DFT results

hexagonal ZrNbN₂ (space group #187) / PET-OMat-S (machine-learned potential) / energy of formation: -1.41 eV/atom
monoclinic Ga₂TeSSe (space group #9) / PBE / energy of formation: -0.52 eV/atom
rhombohedral ordered In₀.₈Al₀.₂P₀.₆As₀.₄ (space group #160) / PET-OMat-S (machine-learned potential) / energy of formation: -0.27 eV/atom
rhombohedral CaHfNP (space group #160) / PET-OMat-S (machine-learned potential) / energy of formation: -1.31 eV/atom
wolframite InTaO4 (space group P2/c) / MACE-MPA-0+D3(BJ) (machine-learned potential) / energy of formation: -2.57 eV/atom
inverse perovskite Ba₃PbO / MACE-MPA-0 (machine-learned potential) / energy of formation: -1.40 eV/atom
orthorhombic HfGeSiN₄ (space group #24) / AM05 (remark: doubtful: it includes the strain energy of another functional's geometry) / energy of formation: -0.85 eV/atom
monoclinic Nb₂W₂MoS₁₀ (space group #8), atomically thin sheet, 1-layer-thick film / r2SCAN+D3(BJ) / energy of formation: -1.03 eV/atom
rhombohedral Cu₃AgSO (space group #160) / PBE / energy of formation: -0.24 eV/atom
tetragonal ordered PtSi₀.₂₅Ge₀.₇₅ (space group #107) / PBE / energy of formation: -0.43 eV/atom
monoclinic YInGa₄Al₂N₈ (space group #8) / RPBE (remark: doubtful: it includes the strain energy of another functional's geometry) / energy of formation: -0.47 eV/atom
hexagonal LaYCl₆ (space group #174) / vdW-DF-cx / energy of formation: -2.61 eV/atom
tetragonal Cd₃F₂Br₄ (space group #139) / PBEsol / energy of formation: -1.24 eV/atom
VCo2NiSi2 (space group Pmn21) / MACE-MPA-0 (machine-learned potential) / energy of formation: -0.50 eV/atom
monoclinic Ni₂Cu₃Au₃ (space group #10) / PET-OMat-S (machine-learned potential) / energy of formation: 0.02 eV/atom
MgZnO2 (space group R3m) / PBEsol / energy of formation: -2.04 eV/atom